r2SCAN+rVV10 predicts that the (111) surface of CaY2Se2S2 (space group P2/m) (ending in S over CaY2Se2, from the bulk band edges) has a VBM depth below vacuum of 5.44 eV. r2SCAN predicts that the (001) surface of Ge5Si11 (space group Cm) (ending in half a plane of Ge over Si, Si, Ge, Si, Si, Si, Si, Si and Si, from the bulk band edges) has a VBM depth below vacuum of 4.82 eV. r2SCAN+rVV10 gives the Ba2TeSe (10-11) surface (space group R-3m) (terminated by a half layer of Te over Ba, from the bulk band edges) a VBM depth below vacuum of 5.07 eV. HSE06 gives the (0001) surface of Ca2NI (space group P63/mmc) (ending in half a plane of I over Ca, from the bulk band edges) a VBM depth below vacuum of 6.26 eV. r2SCAN+rVV10 gives the (10-3) surface of K2NdP2S7 (space group P21/c) (ending in half a plane of S over half a plane of K4S8, half a plane of S and P, from the bulk band edges) (remark: 4f levels left out) a VBM depth below vacuum of 5.73 eV. r2SCAN+rVV10 gives the (10-1) surface of C8H12Li2N2O13 (space group P21/m) (ending in O over 2 H, from the bulk band edges) a VBM depth below vacuum of 7.17 eV. HSE06 gives the (131) surface of Sc2Se3 (space group C2/m) (ending in Sc2Se3 over Sc2Se3, from the bulk band edges) a VBM depth below vacuum of 5.65 eV. r2SCAN predicts that the Zn3SeS2 (010) surface (space group Cc) (terminated by Zn2SeS over Zn2S2, from the bulk band edges) has a VBM depth below vacuum of 6.15 eV.